Compound	Space group	System	Method	Average outward displacement of the defect's nearest neighbors [Å]	Displacement d_max of the most displaced host atom [Å]
Zr2CuAs4	No. 115	neutral Zr-on-Cu antisite, 28-atom supercell	r2SCAN	0.140	0.156
Al4NP3	No. 38	neutral missing Al atom (next to 4 P), 32-atom supercell	r2SCAN	-0.305	0.344
Hf3Ti2Se10	No. 164	neutral missing Hf atom (site 1 of 2), 45-atom supercell	r2SCAN+D3(BJ)	-0.058	0.139
W2MoSe2Te4	No. 187	neutral missing Se atom, 36-atom supercell	r2SCAN+rVV10	0.025	0.077
Pd5CdP	No. 123	neutral Pd-on-Cd antisite, 28-atom supercell	r2SCAN	-0.029	0.038
In5Ga3Se8	No. 6	neutral missing Se atom (site 8 of 8), 32-atom supercell	r2SCAN+D3(BJ)	-0.187	0.451
MgPbSSe	No. 187	neutral Pb-on-Se antisite, 32-atom supercell	r2SCAN+rVV10	0.172	0.540
Ir8Co	No. 139	neutral Co-on-Ir antisite (next to 2 Co and 10 Ir), 27-atom supercell	r2SCAN	-0.017	0.025